Task: estimate the PET-OMat-S+D3(BJ) (machine-learned potential) result for a (10-10)-oriented 2H-germanium surface (slab thickness 6.9 Å, H-passivated).
Answer: surface formation energy with respect to the bulk and H2 molecules 0.386 J/m²

Q: What does GGA-PBEsol give for the (111) surface of diamond cubic Si (Fd-3m) (9.4 Å film, hydrogen-capped)?
A: The surface formation energy with respect to the bulk and H2 molecules is 0.134 J/m².